Calculated properties

| crystal | space group | case | functional | result |
|---|---|---|---|---|
| rhombohedral Li2Ni3SbO8 | R-3m, No. 166 | +1.5% biaxial strain in the (0001) plane | PBEsol | density of states N(E) averaged over approximately EF ± 0.4 eV 0.407 states/eV per atom; spin polarization near EF 87.70 %; maximum local spin moment 0.735 μ_B; strain energy 2.860 meV per atom; average in-plane stress (tensile positive) 3.314 GPa |
| ZrSi | Cmcm | - | PBE | density of states N(E) averaged over approximately EF ± 0.4 eV 0.425 states/eV per atom |